| Formula | System | Functional | Remark | Result |
|---|---|---|---|---|
| bare bixbyite Y2O3(111) surface | ligand transfer O* + SOCl2 → O-SOCl* + Cl*, which hands Cl to a top Y atom (originally bonded to 5 O), A = 1.94 nm² per surface cell | RPBE//r²SCAN+rVV10 | not checked against measurements; a lower path may exist | activation barrier relative to the adsorbed state 0.56 eV; transition-state energy relative to the separated reactants 0.20 eV; reverse reaction barrier 0.73 eV |
| In-Ga-Zn oxide (amorphous, 5:1:6 metal atomic ratio) | Zn atom (bonded to 4 O; 1.90 Å from the defect) at an O vacancy holding one H (charge -1; as H on metal; the missing O was bonded to 1 In, 1 Ga and 2 Zn; nearest metals Zn at 1.9 Å, Ga at 1.9 Å, In at 2.2 Å, Zn at 2.3 Å and Zn at 3.4 Å) | r2SCAN meta-GGA | not checked against measurements; a learned potential made the glass; it may ionize in a larger cell; metals trap two of the electrons, and in HSE06 such forms are almost never as stable as charge +1; without the cell's charged background, about 0.2 eV higher per unit of positive charge; with the core hole its sign may differ | initial-state zinc 1s core-electron binding energy minus its mean value in the film without defects 0.26 eV; change in the atom's initial-state Zn 1s binding energy on introducing the defect 0.22 eV |
| the gas-phase reaction InCl2(NEtMe) → InCl2 + NEtMe | - | PBE0-D3(BJ) | not checked against measurements | bond dissociation energy at 298 K (as an enthalpy) 216.2 kJ/mol; entropy of reaction at 298 K and 1 bar 188 J/(mol K) |
| NEt3 adsorbed on bare α-MoO3(010) | coverage 0.77 per nm², intact | r²SCAN+rVV10 | the gap nearly closes, so it's sensitive to the cell and method | minimum non-bonding separation of adsorbate H from surface O 2.32 angstrom; largest adsorption-induced change in C-N bond length -0.018 angstrom; largest adsorption-induced change in C-H bond length -0.013 angstrom; largest change in carbon-carbon bond length on adsorption 0.010 angstrom |
| bare Mo(110) | ordered monolayer of the amine C8H19N (R-NH2 → RNH2*, R = octyl), 4.09 molecules per nm², 2 per cell | r²SCAN+rVV10 on rev-vdW-DF2 geometries | not checked against measurements | ΔE_rxn per molecule (vs uncoated surface + gas, negative if favourable) -1.72 eV; Φ_bare 4.77 eV |
| InP (F-43m) with Si on 1.56% of the P sites (3.1×10²⁰ cm⁻³) | periodic array of neutral dopants, at the undoped r2SCAN+rVV10 lattice, no spin-orbit coupling | r2SCAN meta-GGA | the same calculation in HSE06 missed its lab check | calculated band-gap change ΔE_g for jellium hole doping of the pure host to the same carrier concentration 0.006 eV; blue shift of the absorption edge of the undoped host at the same hole concentration in jellium 0.219 eV; hole effective mass from the plasma frequency (undoped host in jellium, same p) 0.497 m_0; unscreened plasmon energy of the undoped host at matched hole density in a homogeneous neutralizing background 0.922 eV |
| In-Zn-O in the amorphous phase (In:Zn at. ratio 1:1) | Zn atom (neighbours O at 1.96, 1.97, 2.03, 2.09 and 2.35 Å; nearest metal Zn at 2.95 Å; 2.41 Å from the defect) at interstitial H (charge +1; as a hydroxyl; nearest metals Zn at 2.2 Å, Zn at 2.4 Å, Zn at 2.5 Å, In at 2.6 Å and In at 2.7 Å) | HSE06 ΔSCF on r²SCAN geometries | not checked against measurements; a learned potential made the glass; includes a lasting rearrangement of the glass; without the cell's charged background, about 0.2 eV higher per unit of positive charge | E_B(Zn 2p) − ⟨E_B(Zn 2p, defect-free film)⟩ -0.22 eV |
| Ce-substituted HfO2 (monoclinic, P21/c) with a Ce cation fraction of 6.25% | in-plane lattice fixed to the polar phase's (001) plane at -1% biaxial strain, most stable orientation of this phase, one Hf30Ce2O64 special quasirandom structure | DFT (PBEsol) | not checked against measurements | direction-averaged clamped-strain static permittivity 18.6; static ε^S_33 in the film frame, long axis along the normal and twofold axis in the plane 16.0; average high-frequency dielectric constant ε_∞ 5.14; lowest principal clamped static permittivity ε^S 15.6; intermediate principal value of the clamped static dielectric tensor 19.6; largest eigenvalue of the static dielectric tensor at fixed strain 20.7 |